Calculated properties

PBEsol gives K₂BaMo₂O₈ (space group R3̄m, rhombohedral) (+1% axial strain in the [11̄00] direction) an energy relative to the unstrained cell of 0.186 meV/atom and a uniaxial stress, positive in tension of 0.353 GPa.
PET-OMat-S (machine-learned potential) gives Mg₂SiGeBi₄ (space group I4̄, tetragonal) (remark: without LO-TO splitting) a highest zone-center phonon frequency of 279 cm⁻¹.
HSE06 predicts that ordered Hf₀.₂₅Zr₀.₇₅O₂ (space group C222, orthorhombic) (at the lattice parameters of HfTi₃O₈) has a calculated smallest direct gap of 5.934 eV.
PET-MAD-S 1.6 (machine-learned potential) predicts that BeAg₂SnSe₄ (space group I4̄, tetragonal) (remark: without LO-TO splitting) has a highest zone-center phonon frequency of 471 cm⁻¹.